Crystal & Space group & Method & Remark & ΔH$_{f}$ [eV per atom] & experimental value \\
\hline
tetragonal Co$_{2}$Hf$_{2}$Ir & P4/mbm & optB86b-vdW & doubtful: it includes the strain energy of another functional's geometry & -0.6 & - \\
AgGaOS & P21/c & r2SCAN & - & -1.0 & - \\
monoclinic S$_{5}$SeTaW$_{2}$ & Cm & HSE06+D3(BJ) & - & -1.0 & - \\
Ta4AuC2As & P-6m2 & r2SCAN & - & -0.6 & - \\
tetragonal AgCu$_{2}$InSe$_{4}$Ti & P$\bar{4}$2m & HSE06 & - & -0.6 & - \\
hexagonal CrIr$_{5}$ & P$\bar{6}$2m & r2SCAN & doubtful: it includes the strain energy of another functional's geometry & 0.0 & - \\
Sc2VFeO6 & P21/c & r2SCAN & - & -2.9 & - \\
cubic F$_{6}$K$_{2}$NaZn & Fm$\bar{3}$m & LDA & - & -2.6 & - \\
orthorhombic Cd$_{3}$MgO$_{4}$ & Cmmm & SOGGA & - & -1.4 & - \\
orthorhombic Al$_{4}$InSb$_{5}$ & Imm2 & PBEsol & - & -0.1 & - \\
Cu3Sn & P63/mmc & LDA & doubtful: it includes the strain energy of another functional's geometry & 0.0 & Cu3Sn (ε): formation enthalpy = -30 kJ/mol \\
W2OsTe4 & P-1 & PET-OMAD-S (machine-learned potential) & - & 0.0 & - \\